Relaxed structures from a DFT study of the reaction Ni(CH2CHCH2)(Cp)* → Ni(CH2CHCH)(Cp)* + H* on Ni-terminated δ-Ni2Si(100) (axes b < a < c) precovered with 3.8 Cl per nm²

They can include metastable forms and reference structures, such as a clean host or a free molecule. Learned potentials proposed many of the starting structures, and made any amorphous part.

A slab (Cl4Ni48Si24), relaxed in rev-vdW-DF2 with the first 32 atoms held:
76
Lattice="10.2355 0 0 -0.551 10.2207 0 0 0 25" pbc="T T F"
Ni 0.311 1.679 6
Ni 7.85 4.234 6
Ni 5.154 6.789 6
Ni 2.457 9.344 6
Ni 4.737 0.949 6.646
Ni 2.041 3.504 6.646
Ni 9.58 6.059 6.646
Ni 6.883 8.614 6.646
Si 9.008 0.055 6.872
Si 6.311 2.61 6.872
Si 3.615 5.165 6.872
Si 0.918 7.72 6.872
Si 2.542 1.332 7.232
Si -0.155 3.887 7.232
Si 7.384 6.443 7.232
Si 4.687 8.998 7.232
Ni 8.507 2.226 7.459
Ni 5.81 4.782 7.459
Ni 3.114 7.337 7.459
Ni 0.417 9.892 7.459
Ni 6.777 0.401 8.104
Ni 4.081 2.956 8.104
Ni 1.384 5.511 8.104
Ni 8.923 8.067 8.104
Ni 0.762 2.154 8.508
Ni 8.3 4.709 8.508
Ni 5.604 7.264 8.508
Ni 2.907 9.819 8.508
Ni 9.268 0.329 9.154
Ni 6.571 2.884 9.154
Ni 3.874 5.439 9.154
Ni 1.178 7.994 9.154
Si 2.293 3.762 9.272
Si 4.998 1.214 9.36
Si 9.834 6.333 9.364
Si 7.138 8.892 9.354
Si 8.728 2.466 9.795
Si 6.069 5.022 9.777
Si 3.351 7.594 9.774
Si 0.638 10.139 9.787
Ni 2.773 1.575 9.922
Ni 0.091 4.146 9.895
Ni 7.63 6.698 9.93
Ni 4.929 9.257 9.926
Ni 4.533 3.343 10.545
Ni 7.192 0.882 10.575
Ni 1.806 5.997 10.605
Ni 9.332 8.536 10.553
Ni 0.344 1.751 10.998
Ni 7.979 4.298 11.019
Ni 5.163 6.833 11.032
Ni 2.469 9.353 11.019
Ni 2.015 3.48 11.497
Ni 4.646 0.931 11.62
Ni 9.668 5.987 11.649
Ni 6.838 8.553 11.583
Si 3.661 5.154 11.841
Si 0.865 7.693 12.064
Ni 5.865 4.741 12.17
Si 8.325 10.183 12.188
Si 2.514 1.343 12.295
Ni 8.434 2.183 12.297
Si 6.177 2.502 12.293
Si -0.107 3.848 12.283
Si 7.436 6.397 12.267
Si 4.651 8.989 12.252
Ni 0.329 9.874 12.257
Ni 3.111 7.319 12.392
Ni 6.702 0.329 12.916
Ni 3.981 3.081 12.941
Ni 8.894 8.014 12.887
Ni 1.642 5.274 13.114
Cl 1.765 0.505 14.217
Cl 9.372 3.109 14.236
Cl 2.08 7.145 14.406
Cl 2.755 3.873 14.627
